At the HSE06-D3//r²SCAN+rVV10 level, iPrOH adsorbed on α-cristobalite SiO2(101) with 4.9 single silanols per nm² (coverage 0.61 × 10¹⁴ cm⁻², molecular state) (remark: the same calculation in r2SCAN+rVV10 missed its lab check) shows an adsorption energy (negative if bound) of -0.92 eV.